Computed values

* gamma-CuTi(0 0 1) surface in P4/nmm, tetragonal, film 17.5 angstroms in thickness: DFT (PBEsol) vacuum work function 4.3 eV
* Ga5N2P2As in R3m: PET-OMAD-S (machine-learned potential) compression modulus 97 GPa
* SiGe2N4 in P21/m, monoclinic, neutral Si monovacancy, 28-atom supercell, elemental reference states: DFT (PBEsol) E_form 11.7 eV
* GeSe2, In substituting for Ge in a sheet, 1 in 12: DFT (PBEsol) ΔE_sub -0.1 eV
* Pt5CdAs in P4/mmm: RPBE (remark: doubtful: the average over energy may be far from the value at the Fermi level itself, and can even change the other way) density of states within about 0.4 eV of the Fermi energy 0.426 states/eV per atom
* GaAl3Sc4O12 in R3, rhombohedral: SevenNet-l3i5 (machine-learned potential) mean atomic volume 11 Å3/atom
* simple cubic germanium(0 0 1) surface in Pm-3m, cubic, film 10.8 angstroms in thickness: DFT-LDA density of states within about 0.2 eV of the Fermi energy 0.469 states/eV per atom
* W4Nb(1 1 0) surface in I4/mmm, tetragonal, film 6.7 angstroms in thickness: r2SCAN meta-GGA theoretical band-gap energy 0.0 eV
* bismuth tribromide (BiBr3) in C2/m, monoclinic: DFT (PBE) (remark: doubtful: it includes the strain energy of another functional's geometry) heat of formation -0.9 eV per atom [lab value: BiBr3 (P21/c): formation enthalpy = -276.1 kJ/mol (298 K)]
* 3C-silicon carbide(1 1 0) surface, 15.4 Å layer with hydrogen surface passivation: PBEsol+D3 theoretical band-gap energy 1.6 eV [lab value: bulk SiC (3C, F-43m): band gap = 2.2 eV (bulk)]
* Zn5S4Se(11-20) surface in R3m, rhombohedral, film 7.8 angstroms in thickness: DFT (PBE) valence band maximum below the vacuum level 6.0 eV
* φ-In2Ag, neutral N in an interstitial position, in the silver-rich limit, using a cell of 24 atoms: DFT (PBEsol) (remark: doubtful: it includes the strain energy of another functional's geometry) E_form 1.1 eV
* Cu2OSe in P-4m2: MACE-MPA-0 (machine-learned potential) compression modulus 76 GPa
* MoTaSe4 in Pmmn, orthorhombic, 2D sheet, 1 monolayer: PBE+D3(BJ) cleavage energy 0.6 J m-2
* B1 zirconium mononitride, P-for-N substitution, 1 of 16 replaced: DFT (PBE) (remark: doubtful: it includes the strain energy of another functional's geometry) ΔE_sub 3.0 eV
* 3R-molybdenum diselenide in R3m, rhombohedral, 2D sheet, 3-layer slab: MACE-MPA-0+D3(BJ) (machine-learned potential) cleavage energy 0.5 J m-2